TiAlO3 (R3c), +2% [1-100] uniaxial strain / DFT-PBEsol / magnetic moment 0.20 μB per atom
NaMoS3 (Pm-3m), at 1.5 GPa / DFT (LDA) / lattice constant a 4.636 Å / density 3.586 g/cm³ / mean distance to the nearest neighbour 2.510 Å / shortest distance from S to its first shell of neighbours 2.318 Å / longest distance from S to its first shell of neighbours 2.318 Å / change in volume -1.491 %
alpha-Fe2O3 (R-3c), spins ferromagnetic / DFT-r2SCAN / lattice constant a 5.094 Å / lattice constant c 13.77 Å / density 5.144 g/cm³ / mean distance to the nearest neighbour 1.966 Å; vs observed: Fe2O3 (hematite, R-3c): a = 5.035, c = 13.824 Å (powder XRD Rietveld), density 5100 kg/m³
monoclinic Co<sub>5</sub>Ir<sub>3</sub>Si<sub>8</sub> (#8) / DFT-PBE / mean distance from the Ir site to its 10 nearest neighbours 2.611 Å
tetragonal Al<sub>3</sub>PAs<sub>2</sub> (#119) / PBE+D3(BJ) / elastic Debye temperature 424.8 K
monoclinic Zn<sub>5</sub>CaO<sub>6</sub> (#8) / DFT-PBE / volume 13.2 Å³ per atom
rhombohedral Re<sub>3</sub>MoS<sub>4</sub>Te<sub>4</sub> (#160) / DFT-PBE / volume 22.1 Å³ per atom
cubic CuNi (#221) / DFT-PBEsol / density 9.388 g/cm³ / mean distance to the nearest neighbour 2.413 Å / lattice constant a 2.786 Å / shortest distance from Ni to another atom 2.413 Å
monoclinic Al<sub>2</sub>Ga<sub>2</sub>InAs<sub>5</sub> (#8) / HSE06@PBE / calculated smallest direct gap 1.495 eV
LiI (Fm-3m) / GW (G0W0 from PBE) / calculated band gap 5.97 eV; vs observed: band gap 6.0 eV
monoclinic V<sub>2</sub>Nb<sub>2</sub>Ta<sub>2</sub>C<sub>5</sub>N (#6), -1% biaxial strain in the (001) plane / DFT-PBEsol / lattice constant a 4.985 Å / lattice constant b 5.772 Å / lattice constant c 5.086 Å / density 9.259 g/cm³ / mean distance to the nearest neighbour 2.072 Å / shortest distance from Nb to its first shell of neighbours 2.133 Å
rhombohedral TiCoO<sub>3</sub> (#148), -3% biaxial strain in the (10-10) plane / MACE-MPA-0 (machine-learned potential) / energy relative to the unstrained cell 15.46 meV/atom / mean in-plane stress, positive in tension -7.638 GPa